{"formula": "GaP", "sg": "R-3m", "case": "neutral Ga vacancy, 28-atom cell, Ga-rich", "xc": "SevenNet-l3i5 (machine-learned potential)", "formation energy [eV]": 1.7}
{"formula": "alpha-NaFeO2-type SrHfN2", "sg": "R-3m", "case": "neutral Hf vacancy, 28-atom cell, from the pure elements", "xc": "PET-OMat-S (machine-learned potential)", "formation energy [eV]": 10.8}
{"formula": "Cd3SeTe2", "sg": "P3m1", "case": "neutral tellurium vacancy defect (v_Te) (site 4 of 4), relative to the pure elements, supercell of 36 atoms", "xc": "SevenNet-l3i5 (machine-learned potential)", "formation energy [eV]": 2.4}
{"formula": "Pb2HfTiO6", "sg": "P4mm", "case": "neutral oxygen vacancy defect (v_O) (next to 2 Hf), relative to the pure elements, supercell of 30 atoms", "xc": "DFT (LDA)", "remark": "doubtful: it includes the strain energy of another functional's geometry", "formation energy [eV]": 5.9}
{"formula": "InGaNAs", "sg": "P3m1", "case": "neutral gallium-on-arsenic antisite (Ga_As), relative to the pure elements, supercell of 36 atoms", "xc": "DFT (PBEsol)", "formation energy [eV]": 1.4}
{"formula": "hafnium titanate (HfTiO4)", "sg": "C2/m", "case": "neutral oxygen vacancy defect (v_O) (site 1 of 4), relative to the pure elements, supercell of 36 atoms", "xc": "DFT (r2SCAN)", "remark": "doubtful: it includes the strain energy of another functional's geometry", "formation energy [eV]": 6.5}
{"formula": "IrPdGe", "sg": "P4/nmm", "case": "neutral iridium vacancy defect (v_Ir), relative to the pure elements, supercell of 24 atoms", "xc": "DFT (LDA)", "remark": "doubtful: it includes the strain energy of another functional's geometry", "formation energy [eV]": 0.9}
{"formula": "PbO-type iron monotelluride", "case": "neutral tellurium vacancy defect (v_Te), Te-rich environment, 32 atoms per supercell", "xc": "rev-vdW-DF2", "formation energy [eV]": 2.4}